Simulation summary

Calculations on monoclinic NbSb₂ (niobium diantimonide) in #12 with PBEsol yield a mean distance from Nb to its 9 nearest neighbours of 2.917 Å.

With PET-OMat-S (machine-learned potential), we obtain for LaCoNiGe2 in P4/nmm (1 + 1 superlattice) a volume of 17.4 Å³/atom.

With LDA, we obtain for monoclinic Co₂NiCu in #10 a density of states within about 0.4 eV of the Fermi level of 1.255 states/eV per atom, a spin polarisation near the Fermi level of -60.99 % and a largest spin moment on one atom of 1.568 μB.

Calculations on hexagonal Zr₂CN in #187 with PBEsol yield a density of states within about 0.4 eV of the Fermi level of 0.265 states/eV per atom.